beryllium mercury zinc telluride BeHg<sub>2</sub>ZnTe<sub>4</sub> (space group R3m, No. 160) | r2SCAN | minimum optical phonon frequency ω<sub>min</sub> at the Γ point (imaginary modes negative) 16.93 1/cm
LiLaTe2 (space group R-3m) | PBE0-1/3 | calculated direct gap E<sub>g</sub>,dir 3.739 eV